Calculated properties

| Formula | Space group | Case | Functional | Defect formation enthalpy ΔH_f [eV] |
|---|---|---|---|---|
| BiCs2Cl5 | #107 | neutral Cs vacancy, 32-atom host supercell, chemical potentials taken from the elemental phases | GGA-PBEsol | 4.93 |